Computed values

(V_O + N) near the interface of β-Ga2O3(-201) with overlying amorphous Al2O3, 1.1 Å into the β-Ga2O3 from interface 1
functional: HSE06
remark: one site in one model; this method missed its lab check
(+1/0) defect level above E_V of β-Ga2O3: 1.60 eV
(0/-1) defect level above E_V of β-Ga2O3: 2.96 eV